tetragonal CoRh (space group P4/mmm) by HISS -> magnetic moment per atom 1.64 Bohr magnetons per atom
Al2MnWO8 (space group Cmmm), (100) surface, 9.3 Å film by TASK -> magnetic moment per atom 0.25 Bohr magnetons per atom
Ni$_8$Nb, slab model of the (100) surface, film thickness ~11 Å, {110}-oriented with respect to the parent cubic axes, Pd in place of the outermost Ni by HSEsol -> magnetic moment per atom 0.39 Bohr magnetons per atom
tetragonal Ni$_4$Pd$_4$Co (space group I4/mmm) by PBEsol -> magnetic moment per atom 0.69 Bohr magnetons per atom